Simulation summary

Within r2SCAN meta-GGA, CuSbSe (Pnma) is found to have a formation energy of -0.2 eV per atom. In2AlN3 (Cmc21, orthorhombic) was studied in evGW0, where its calculated energy band gap equals 2.3 eV. KCaCl3 (Cmcm) was studied in r2SCAN meta-GGA, where its V/N equals 28 Å³ per atom. Within r2SCAN meta-GGA, HfTiSb(116) (I4/mmm, tetragonal) is found to have a workfunction of 3.8 eV. Within r2SCAN+U, SnW12Mo11O48 (Cmmm, orthorhombic) is found to have a rigidity modulus of 99 GPa and a modulus of elasticity of 261 GPa. Bi3TeSe3 (P21/m, monoclinic) was studied in r2SCAN+rVV10, where its Wulff shape elongation equals 1.14, its Wulff shape flatness equals 2.14, its surface area fraction of the dominant form on the equilibrium crystal shape equals 41 %, its weighted surface energy γ̄ (Wulff shape) equals 0.21 J m⁻², its ΔEf (5 nm particle) equals -0.205 eV per atom and its sphericity Ψ of the equilibrium particle shape equals 0.81. Be (beryllium) (P63/mmc, hexagonal) was studied in r2SCAN meta-GGA, where its D_calc equals 1.89 g/cm^3, its energy above the convex hull of competing phases equals -1 meV per atom, its atomization energy per atom equals 3.80 eV per atom and its electronic density of states at the Fermi level N(EF) equals 0.06 per eV per atom. Measurements on it find a density of 1.85 g/cm³ (α) and a cohesive energy of 3.36 eV per atom (sublimation energy). Cu2MgSiSe4 (Pmn21, orthorhombic) was studied in r2SCAN with spin-orbit coupling, where its VBM spin splitting (r2SCAN) equals 0.000 meV, its coefficient of the k-linear term in the valence-band-edge spin splitting calculated with r2SCAN equals 0.02 eV Å, its Rashba-like share of the spin pattern at the top of the valence band (r2SCAN meta-GGA) equals 0.00 %, its r2SCAN spin splitting at the conduction band minimum equals 0.000 meV and its CBM k-linear spin-splitting strength (r2SCAN+SOC) equals 0.02 eV Å. Within the study of a defect in HSE06 (with r2SCAN's lattice and size correction), tantalum replacing silicon in BeZnSi2As4 (I-4, tetragonal) is found to have an EC − ED (HSE06) of 1.16 eV, a defect acceptor ionization energy EA − EV calculated with HSE06 of 1.33 eV and an ionisation energy of the defect's deepest level with respect to the nearer band edge (HSE06) of 0.60 eV. Within HSE06 hybrid DFT, Na2TaNiSe4 (C2/c, monoclinic) is found to have a calculated energy band gap of 2.5 eV. Ni3Pt13 (Amm2, orthorhombic) was studied in r2SCAN meta-GGA, where its highest magnetic moment on any atom equals 1.16 Bohr magnetons, its saturation magnetisation μ_0M_s equals 0.34 T, its absolute value of the spin polarization at EF equals 41 % and its E(lowest non-FM order) − E(FM) equals 7 meV per magnetic atom. MgNiO2 (P4/mmm, tetragonal) was studied in HSE06 hybrid DFT, where its calculated energy band gap equals 4.7 eV.